First-principles data

At the r2SCAN meta-GGA level, r-TiAl2 shows a superconducting critical temperature T_c at μ* = 0.10 of 0.00 K and a superconducting critical temperature T_c at μ* = 0.16 of 0.00 K.
According to r2SCAN meta-GGA, purple plague (AuAl2) has a superconducting critical temperature T_c at μ* = 0.10 of 0.32 K and a superconducting critical temperature T_c at μ* = 0.16 of 0.00 K.
According to PBEsol with spin–orbit coupling, C14 MgIr2 has a superconducting critical temperature T_c at μ* = 0.10 of 2.1 K and a superconducting critical temperature T_c at μ* = 0.16 of 0.72 K.
At the r2SCAN meta-GGA level, Cu6ZnGa (P-6m2) shows a superconducting critical temperature T_c at μ* = 0.10 of 0.00 K and a superconducting critical temperature T_c at μ* = 0.16 of 0.00 K.
According to r2SCAN meta-GGA, Ta4AlC3 (P6_3/mmc) has a superconducting critical temperature T_c at μ* = 0.10 of 4.2 K and a superconducting critical temperature T_c at μ* = 0.16 of 1.6 K.
At the PBEsol with spin–orbit coupling level, Hf2NbC3 (P-3m1) shows a superconducting critical temperature T_c at μ* = 0.10 of 3.1 K and a superconducting critical temperature T_c at μ* = 0.16 of 0.76 K.
At the PBEsol with spin–orbit coupling level, L12 Ni3Sn (Pm-3m) shows a superconducting critical temperature T_c at μ* = 0.10 of 0.00 K and a superconducting critical temperature T_c at μ* = 0.16 of 0.00 K.
At the r2SCAN meta-GGA level, L21 YAu2In shows a superconducting critical temperature T_c at μ* = 0.10 of 2.3 K and a superconducting critical temperature T_c at μ* = 0.16 of 1.3 K.
At the r2SCAN meta-GGA level, TiP-type HfAs (P6_3/mmc) shows a superconducting critical temperature T_c at μ* = 0.10 of 0.00 K and a superconducting critical temperature T_c at μ* = 0.16 of 0.00 K.
At the r2SCAN meta-GGA level, Pd2AgBi (Fm-3m) shows a superconducting critical temperature T_c at μ* = 0.10 of 1.2 K and a superconducting critical temperature T_c at μ* = 0.16 of 0.53 K.
According to r2SCAN meta-GGA, AgZnAl2 (R-3m) has a superconducting critical temperature T_c at μ* = 0.10 of 0.63 K and a superconducting critical temperature T_c at μ* = 0.16 of 0.00 K.
According to PBEsol with spin–orbit coupling, Ir2B3 (P6_3/mmc) has a superconducting critical temperature T_c at μ* = 0.10 of 4.1 K and a superconducting critical temperature T_c at μ* = 0.16 of 2.1 K.